Calculated properties

Task: estimate the MACE-MPA-0 (machine-learned potential) result for Ga2In2N3As (Pmm2).
Answer: volume 16.3 Å³/atom

Task: estimate the CHGNet 0.3.0+D3(BJ) (machine-learned potential) result for InAsO4 (P3121) (+2.4% biaxial strain in the (0001) plane).
Answer: strain energy per atom 2.491 meV/atom and half-trace of the in-plane stress tensor (compression negative) 0.768 GPa

Task: estimate the PBE+D3(BJ) result for WMoP2Br2 (P-6m2) (on the lattice of WMoP2Cl2) (remark: doubtful: the average over energy may be far from the value at the Fermi level itself, and can even change the other way).
Answer: density of states within about 0.2 eV of the Fermi energy 0.757 states/eV per atom

Q: What does r²SCAN give for In2Ni3Sb2 (C2/m) (+1.5% equibiaxial strain in (001))?
A: The longest Ni–neighbour distance in the first coordination sphere is 2.971 Å and the strain along the (001) plane normal is -1.354 %.